| Crystal | Theory | Remark | Result | measured |
|---|---|---|---|---|
| WS$_2$(0001) grown on Rb$_2$CaH$_4$(001) | r²SCAN+rVV10 | - | work of separation 0.25 J/m²; shortest distance across 3.24 Å; interface dipole 0.72 eV | - |
| Rh(110) grown on AlP(110) | r²SCAN+rVV10 | - | shortest distance across 2.15 Å; interface dipole -0.32 eV | - |
| P63/mmc InGaO3(10-12) on P-4m2 InGaSb2(100) [zincblende (110)] | r²SCAN+rVV10 with HSE06 band edges | - | valence offset (film less substrate) -3.56 eV; conduction offset (film less substrate) -0.38 eV | - |
| SrSn(010)/WSe$_2$(0001) stack | r²SCAN+rVV10 with HSE06 band edges | this method failed a lab check: a barrier's change between two metals on one substrate | electron barrier 0.34 eV; hole barrier 1.07 eV | - |
| Cr$_2$AlC(10$\bar{1}$0) grown on cubic GeTe(100) | r²SCAN+rVV10 | - | shortest distance across 2.36 Å; interface dipole 0.30 eV | - |
| hexagonal La(0001)/Ca$_4$Bi$_2$O(001) stack | r²SCAN+rVV10 with HSE06 band edges | this method failed a lab check: a barrier's change between two metals on one substrate | electron barrier -0.08 eV; hole barrier 1.01 eV | - |
| AlInP$_2$(112) [zincblende (110)] grown on MgAl$_2$O$_4$(110) | r²SCAN+rVV10 | - | work of separation 1.45 J/m²; shortest distance across 1.80 Å; interface dipole 1.16 eV | - |
| Cmcm CrB(010) on Pm-3m SrZrO3(100) | r²SCAN+rVV10 | this method failed a lab check: work of separation | work of separation 3.75 J/m² | - |
| ZrH$_2$(101) grown on CaGeN$_2$(110) | r²SCAN+rVV10 | this method failed a lab check: work of separation | work of separation 1.64 J/m² | - |
| Sn(100) in contact with ilmenite-type MgTiO$_3$(0001) | r²SCAN+rVV10 | this method failed a lab check: a work of adhesion's change between two substrates | work of separation 0.60 J/m²; work of adhesion (at most twice the metal's surface energy) 0.60 J/m²; contact angle 90 degrees | - |
| Fm-3m NbN(100) on P-43n Ag3PO4(100) | r²SCAN+rVV10 | - | shortest distance across 2.06 Å; interface dipole -2.17 eV | - |
| InGaAs$_2$(112) [zincblende (110)] grown on Y$_2$O$_3$(110) | r²SCAN+rVV10 | - | work of separation 0.68 J/m²; shortest distance across 1.93 Å; interface dipole 1.89 eV | - |
| GaN(10$\bar{1}$0) with a TaNi$_2$ overlayer | r²SCAN | - | interface energy 1.11 J/m² | - |
| Ag(111) in contact with α-MoB-type WB(110) | r²SCAN+rVV10 | - | work of separation 2.15 J/m²; work of adhesion (at most twice the metal's surface energy) 2.15 J/m²; contact angle 42 degrees; spacing 2.05 Å | - |
| AlGaSb$_2$(001) with a MoSi$_2$ overlayer | r²SCAN | - | interface energy 1.92 J/m² | - |
| NdN(100) grown on Sr$_3$Sn$_2$O$_7$(100) | r²SCAN+rVV10 | - | work of separation 0.70 J/m²; shortest distance across 2.53 Å; interface dipole 0.90 eV | - |
| Mo$_2$N(001) grown on Ni$_3$P(110) | r²SCAN+rVV10 | - | work of separation 3.26 J/m²; shortest distance across 1.98 Å; contact potential -1.29 eV | - |
| TiNi2Ga on 6H-SiC(000-1) | r²SCAN | - | interface energy 1.79 J/m² | - |
| crystalline Ti$_3$WC$_4$/a-ZrO$_2$, interfacial oxygen 2 nm⁻² | r²SCAN with HSE06 band edges | a learned potential made the glass; doubtful | hole barrier 2.957 eV | - |
| TaN(10$\bar{1}$1) [P$\bar{6}$m2] grown on rhombohedral BaTiO$_3$(11$\bar{2}$0) | r²SCAN+rVV10 | - | shortest distance across 1.91 Å; interface dipole 0.56 eV | - |
| AlInAs$_2$(100) [zincblende (110)] grown on Rh$_2$S$_3$(100) | r²SCAN+rVV10 | - | work of separation 1.29 J/m²; shortest distance across 2.29 Å; interface dipole -0.31 eV | - |
| Au(001) in contact with TiO$_2$(101) (rutile type) | r²SCAN+rVV10 | this method failed a lab check: a work of adhesion's change between two substrates | work of separation 0.74 J/m²; work of adhesion (at most twice the metal's surface energy) 0.74 J/m²; contact angle 118 degrees | Au on TiO2: work of adhesion = 0.54 J/m² ((110) face, solid metal particles, ultrahigh vacuum, GISAXS particle shape) |
| P-1 In4Sn3O12(001) on I4122 CdAs2(100) | r²SCAN+rVV10 | - | work of separation 1.03 J/m²; shortest distance across 1.89 Å; interface dipole 1.11 eV | - |
| V(110) in contact with Al$_2$O$_3$(01$\bar{1}$2) (corundum type) | r²SCAN+rVV10 with HSE06 band edges | - | electron barrier 3.52 eV | - |